Compound, Case, Method, Remark, Result
nitrogen substituting for oxygen near the interface of amorphous SiO₂ on amorphous InGaZnO₄, "2.5 Å into the amorphous InGaZnO4 from interface 1, at a site bonded to 1 Ga + 1 In + 1 Zn", HISS, one site in one model; a metastable level in HSE06; the same calculation in HSE06 missed its lab check, transition level above valence band of amorphous InGaZnO4 (0/-1) 2.33 eV
O vacancy with added S near the amorphous HfO₂/amorphous InGaZnO₄ interface, 0.8 Å into the amorphous InGaZnO4 from interface 1, TASK, one site in one model; a metastable level in HSE06; the glass itself may hold the carrier; the passivant doesn't stay bonded at the defect; includes a wider rearrangement of the stack; an unsure charge correction; the same calculation in HSE06 missed its lab check, transition level above valence band of amorphous InGaZnO4 (+5/+4) 0.88 eV
nitrogen substituting for oxygen near the interface of amorphous Al₂O₃ on amorphous InGaZnO₄, "2.7 Å into the amorphous InGaZnO4 from interface 2, at a site bonded to 1 Ga + 2 In + 1 Zn", HSE06, one site in one model; the defect moves or rebonds away from this site; not converged with the cell's size; an unsure charge correction; this method missed its lab check, transition level above valence band of amorphous InGaZnO4 (+5/+4) 1.34 eV; transition level below conduction band of amorphous InGaZnO4 (+5/+4) 1.29 eV; transition level above valence band of amorphous Al2O3 (+5/+4) 1.23 eV; transition level below conduction band of amorphous Al2O3 (+5/+4) 4.20 eV